First-principles data

At the r2SCAN+rVV10 level, Fm-3m Ir2P(110) on P21/m MoTe2(001) shows a separation work of 1.21 J m⁻², a shortest distance across the interface of 2.57 Å and a work function of Ir2P minus that of MoTe2 of 0.37 eV. At the r2SCAN+rVV10 level, a cubic gallium nitride (110)/orthorhombic neodymium gallate (001) stack shows a separation work of 2.60 J m⁻², a shortest distance across the interface of 1.87 Å and a dipole potential step across the interface of 0.46 eV. At the r2SCAN+rVV10 level, a cubic LaPt2(110)/cubic thallium hexachloroplatinate (110) stack (remark: this method failed a lab check: work of separation) shows a separation work of 2.43 J m⁻². At the r2SCAN+rVV10 level, a tetragonal TiAlN2(001) [rock salt (100)]/monoclinic AlGa3N4(010) [wurtzite (11-20)] stack (remark: this method failed a lab check: work of separation) shows a separation work of 1.90 J m⁻². At the r2SCAN+rVV10 level, Al(001) on Mg-ended KMgF3(001) (cubic perovskite structure) (remark: this method failed a lab check: a work of adhesion's change between two substrates) shows an ideal work of separation (W_sep) of 0.35 J m⁻², a min(W_sep, 2γ_metal) of 0.35 J m⁻² and a wetting angle θ of 135 degrees. According to r2SCAN+rVV10, a cubic yttrium dodecaboride (100)/cubic holmium monosulfide (100) stack has a separation work of 2.36 J m⁻², a shortest distance across the interface of 2.54 Å and a work function of YB12 minus that of HoS of 2.94 eV. According to r2SCAN+rVV10, a cubic Co2MnSi(111)/orthorhombic Pd3Te2(110) stack has a separation work of 3.24 J m⁻², a shortest distance across the interface of 2.55 Å and a work function of Co2MnSi minus that of Pd3Te2 of -0.88 eV. According to r2SCAN+rVV10, a cubic cadmium telluride (110)/tetragonal silver indium telluride (110) stack has a separation work of 0.74 J m⁻², a minimum film–substrate interatomic distance of 2.76 Å and a potential energy step across the interfacial dipole layer of -0.09 eV. At the r2SCAN+rVV10 level, I41/amd ZrSiO4(100) on F-43m AlSb(110) shows a separation work of 1.24 J m⁻², a shortest distance across the interface of 1.82 Å and a dipole potential step across the interface of -0.65 eV. At the r2SCAN+rVV10 level, a tetragonal AlInAs2(100) [zincblende (110)]/cubic cadmium selenide (110) stack shows a separation work of 1.38 J m⁻², a minimum film–substrate interatomic distance of 2.45 Å and a potential energy step across the interfacial dipole layer of 0.14 eV. According to r2SCAN+rVV10, the interface between gold(001) and zirconia(001) (tetragonal zirconia structure) (remark: this method failed a lab check: a work of adhesion's change between two substrates) has an ideal work of separation (W_sep) of 0.65 J m⁻², a min(W_sep, 2γ_metal) of 0.65 J m⁻² and a wetting angle θ of 122 degrees. According to r2SCAN+rVV10, Pm-3m VTc(110) on P4/mmm NbIr(110) has a separation work of 5.48 J m⁻², a shortest distance across the interface of 2.44 Å and a work function of VTc minus that of NbIr of 0.18 eV. According to r2SCAN+rVV10, a cubic titanium carbide (100)/trigonal hafnium disulfide (0001) stack (remark: this method failed a lab check: work of separation) has a separation work of 0.55 J m⁻². According to r2SCAN+rVV10, a cubic PaAs(100)/tetragonal TiAlN2(001) [rock salt (100)] stack has a separation work of 2.29 J m⁻², a shortest distance across the interface of 2.63 Å and a work function of PaAs minus that of TiAlN2 of 1.65 eV. At the r2SCAN+rVV10 level, a cubic scandium fluoride (100)/orthorhombic calcium stannate (010) stack shows a separation work of 1.85 J m⁻², a shortest distance across the interface of 2.11 Å and a dipole potential step across the interface of 3.66 eV. According to r2SCAN+rVV10, F-43m LiAlGe(110) on P63/m Ba4Ta2O9(10-10) has a separation work of 0.78 J m⁻², a shortest distance across the interface of 1.81 Å and a dipole potential step across the interface of 2.57 eV. According to r2SCAN+rVV10, Fddd TiSi2(001) on Fm-3m HfO2(111) (remark: this method failed a lab check: work of separation) has a separation work of 1.29 J m⁻². According to r2SCAN+rVV10, a rhombohedral chromium tribromide (0001)/cubic magnesium germanide (110) stack has a separation work of 0.33 J m⁻², a shortest distance across the interface of 2.86 Å and a dipole potential step across the interface of 1.09 eV. According to r2SCAN+rVV10, Sb(0001) on Li-ended LiAlO2(101) (γ-LiAlO2 structure) (remark: this method failed a lab check: a work of adhesion's change between two substrates) has an ideal work of separation (W_sep) of 0.23 J m⁻², a min(W_sep, 2γ_metal) of 0.23 J m⁻² and a wetting angle θ of 103 degrees. At the r2SCAN+rVV10 level, Fd-3m ZrW2(110) on Pm-3m TiRe(110) shows a separation work of 5.17 J m⁻², a shortest distance across the interface of 2.60 Å and a work function of ZrW2 minus that of TiRe of -0.68 eV. At the r2SCAN+rVV10 level, an orthorhombic strontium pyroniobate (010)/tetragonal tin monoxide (001) stack shows a separation work of 0.35 J m⁻², a shortest distance across the interface of 3.51 Å and a dipole potential step across the interface of 0.05 eV. At the r2SCAN+rVV10 level, Im-3m Ta(111) on P63/mmc Ti2GaN(0001) shows a separation work of 4.34 J m⁻², a shortest distance across the interface of 2.65 Å and a work function of Ta minus that of Ti2GaN of -1.05 eV. At the r2SCAN+rVV10 level, a cubic indium phosphide (100)/orthorhombic barium germanate (001) stack shows a separation work of 0.76 J m⁻², a shortest distance across the interface of 2.17 Å and a dipole potential step across the interface of 1.56 eV. According to r2SCAN+rVV10, the interface between AgMg(110) and magnesium oxide (110) (rock salt type) (remark: this method failed a lab check: a work of adhesion's change between two substrates) has an ideal work of separation (W_sep) of 1.61 J m⁻², a min(W_sep, 2γ_metal) of 1.61 J m⁻² and a wetting angle θ of 62 degrees.